Q: What does r²SCAN give for Sc6Ga2N [Fm-3m] (biaxial ε∥ = +1%, (001) plane)?
A: The DOS within ~0.2 eV of EF is 0.930 states/eV per atom, the E_strained − E_unstrained is 1.686 meV/atom and the mean in-plane stress σ∥ (positive = tensile) is 1.416 GPa.

Q: What does r²SCAN give for Ta2NbMo3 [P4/mmm]?
A: The DOS within ~0.4 eV of EF is 0.719 states/eV per atom.

Q: What does r²SCAN give for Ba2ScO3Cl [P4/nmm]?
A: The unit cell dimension a is 4.201 Å, the c-axis length is 14.89 Å, the mass density is 5.095 g cm⁻³ and the mean nearest-neighbour distance is 2.380 Å.

Task: estimate the GGA-PBEsol result for Sc3NiCu2 [Cmmm] (biaxial ε∥ = -1.5%, (001) plane).
Answer: volume per atom 15.9 Å³ per atom

Task: estimate the GGA-PBEsol result for LaAgOSe [P4/nmm] (uniaxially strained by +1% along [001]) (remark: doubtful).
Answer: static dielectric constant κ 22.2

Q: What does HSE give for AuAgSn4 [P2/m] (remark: without LO-TO splitting)?
A: The highest Γ-point phonon frequency is 137 cm⁻¹.

Task: estimate the GAM result for ZnPbP2 [I-42d].
Answer: second-order elastic constant C44 45.56 GPa, Poisson's ratio (Voigt–Reuss–Hill average) 0.224, aggregate compressional wave velocity VP 4.213 km s⁻¹, polycrystalline transverse sound velocity 2.513 km s⁻¹ and elastic-constant Debye temperature TD 283.9 K

Task: estimate the r²SCAN result for AgBr3 [R-3m] (remark: without LO-TO splitting).
Answer: highest Γ-point phonon frequency 177 cm⁻¹

Task: estimate the GGA-PBEsol result for Zn2Cd2SeTe3 [C2] (on the lattice of Zn2Cd2STe3) (remark: without LO-TO splitting).
Answer: highest Γ-point phonon frequency 217 cm⁻¹

Task: estimate the r²SCAN result for AuSi [Immm] (lattice fixed to that of CuSi).
Answer: lowest q = 0 optical phonon frequency ν_opt (minus sign if imaginary) 33.23 cm⁻¹

Task: estimate the GGA-PBEsol result for RuPb4P4 [P1].
Answer: calculated energy gap 0.00 eV

Q: What does OFR2 give for Hf2NbN [Cmmm]?
A: The DOS within ~0.2 eV of EF is 0.492 states/eV per atom and the average electron speed at the Fermi level is 3.712 10⁵ m/s.